crystal & symmetry & case & theory & remark & E$_{form}$ [eV per atom] \\
\hline
Ga$_4$AsP$_3$ & Amm2 & - & DFT-PBE & - & -0.41 \\
PbTaCSn & P3m1 & - & DFT (r2SCAN) & doubtful: it includes the strain energy of another functional's geometry & 0.51 \\
In$_2$GaTe$_2$Se & Immm & - & DFT (r2SCAN) & - & -0.37 \\
In$_6$CrO$_{12}$ & R$\bar{3}$ & - & DFT-PBE & doubtful: it includes the strain energy of another functional's geometry & -1.46 \\
GeSc$_2$Te$_4$ & I$\bar{4}$m2 & - & DFT (LDA) & doubtful: it includes the strain energy of another functional's geometry & -0.85 \\
Na$_2$TaNbO$_6$ & Pm & - & DFT-PBEsol & - & -2.65 \\
AuAg$_5$Cl$_6$ & R3 & - & PET-OMat-S (machine-learned potential) & - & -0.50 \\
BiSbS$_3$ & Cm & - & PBEsol+D3(BJ) & doubtful: it includes the strain energy of another functional's geometry & -0.41 \\
CdSiN$_2$ & R3m & - & DFT-PBE & doubtful: it includes the strain energy of another functional's geometry & -0.08 \\
Sn$_2$ZrTiO$_6$ & P4mm & - & DFT (r2SCAN) & - & -2.57 \\
PtNiGeSi & Pmc2$_1$ & - & DFT-PBE & - & -0.46 \\
LaLuO$_3$ & P3m1 & - & DFT-PBE & doubtful: it includes the strain energy of another functional's geometry & -3.35 \\
Au$_3$InSb & P2/m & - & DFT-PBEsol & - & -0.07 \\
V2TaMoSi4 & Pmm2 & - & DFT-PBEsol & - & -0.35 \\
LuTaO$_4$ & P$\bar{4}$m2 & - & rSCAN & doubtful: it includes the strain energy of another functional's geometry & -3.47 \\
MgZn$_2$O$_3$ & Cm & ordered Cm structure with 39% unlike-atom pairs & DFT-PBEsol & - & -1.90 \\